Calculated properties

Task: estimate the HSE06+D3 result for C2H6Hg [P2_1/c, No. 14] (remark: doubtful).
Answer: CBM effective mass 1.03 m₀

Task: estimate the DFT-LDA result for skippenite (Bi2Se2Te) [R-3m].
Answer: CBM effective mass 0.12 m₀

Task: estimate the GGA-PBEsol result for cesium hexafluoroscandate [Fm-3m, No. 225].
Answer: CBM effective mass 0.46 m₀

Task: estimate the GGA-PBEsol result for K3SeO4F [P-43m, No. 215] (on the lattice of K3TeO4F).
Answer: CBM effective mass 0.63 m₀

Task: estimate the SG4 result for Na6AsPS8 [Pm] (remark: doubtful).
Answer: CBM effective mass 1.93 m₀

Task: estimate the r²SCAN result for zinc metagermanate [R-3c, No. 167].
Answer: CBM effective mass 0.24 m₀

Task: estimate the GGA-PBEsol result for GaAl3P3Sb [R3m].
Answer: CBM effective mass 0.22 m₀

Task: estimate the GLLB-SC result for GaAlP2 [P3m1, No. 156] (-2% biaxial strain in the (0001) plane).
Answer: CBM effective mass 0.29 m₀

Q: What does r2SCAN+rVV10 give for MgCdPb2O4 [Pmm2, No. 25]?
A: The CBM effective mass is 0.65 m₀.

Task: estimate the r²SCAN result for Cd2Zn5S4Se3 [R3m, No. 160].
Answer: CBM effective mass 0.15 m₀

Q: What does r2SCAN+D3(BJ) give for C2H18CdN2O12S2 [P-1, No. 2] (at 1 GPa)?
A: The CBM effective mass is 0.85 m₀.

Task: estimate the r²SCAN result for AlInPSb [Pm, No. 6].
Answer: CBM effective mass 0.15 m₀

Q: What does GGA-PBEsol give for PbCd4Se5 [Imm2, No. 44]?
A: The CBM effective mass is 0.61 m₀.

Q: What does GGA-PBEsol give for WInO4 [P-3m1, No. 164] (-1% biaxial strain in the (10-10) plane)?
A: The CBM effective mass is 1.97 m₀.

Q: What does r²SCAN give for GaAl3B2N6 [P3m1, No. 156] (at 10 GPa) (remark: doubtful)?
A: The CBM effective mass is 0.68 m₀.

Task: estimate the HSEsol result for Pb4S2SeTe [I-42m].
Answer: CBM effective mass 0.39 m₀